Simulation summary

Formula; Space group; Case; Theory; Remark; Result
Cs₂Li₄Br₅Cl; No. 121; applied [100]–[001] shear of +3.6%; HSE06; -; computed lowest direct bandgap 5.868 eV
TiNbMoSi; No. 99; lattice parameters set to TiNbMoGa values; PBEsol; -; "ρ0λ within the basal plane 10.29 10⁻¹⁶ Ω m²; c-axis resistivity–mean free path product 13.15 10⁻¹⁶ Ω m²"
Cd4S3Se; P3m1; -; r2SCAN; -; atomic volume 26.2 Å3/atom
RbSe₃Br; No. 160; -; r2SCAN; -; ΔEf -0.48 eV atom⁻¹
chalcopyrite ZnSiN₂; -; -; SevenNet-0 (machine-learned potential); -; "polycrystalline shear modulus in the Voigt-Reuss-Hill approximation 101.8 GPa; E_VRH 260.2 GPa; stiffness matrix element C11 290.1 GPa; stiffness matrix element C12 146.2 GPa; stiffness matrix element C13 159.3 GPa; stiffness matrix element C33 254.8 GPa"
HfPt₂B₂; No. 139; -; MACE-MPA-0 (machine-learned potential); without LO-TO splitting; maximum zone-center phonon frequency (no LO-TO splitting) 656 cm^-1
RbY₂AgS₄; No. 187; -; HSE06; -; computed lowest direct bandgap 3.550 eV
LaScRh; No. 129; -; r2SCAN; -; atomic volume 23.9 Å3/atom
Ni2PdIn; P4/mmm; -; SCAN; -; ΔEf -0.15 eV atom⁻¹
Ta₂Ti₂CN; No. 44; -; HSE12s; -; computed band-gap energy 0.00 eV
SrMgPtGe₂; No. 119; biaxially strained by +1.5% in the (001) plane; LDA; -; computed band-gap energy 0.00 eV
MgSr₂Al₇; No. 115; -; PET-OMat-S (machine-learned potential); -; "polycrystalline shear modulus in the Voigt-Reuss-Hill approximation 28.81 GPa; E_VRH 72.36 GPa; stiffness matrix element C11 83.91 GPa; stiffness matrix element C12 27.18 GPa; stiffness matrix element C13 30.76 GPa; stiffness matrix element C33 101.5 GPa"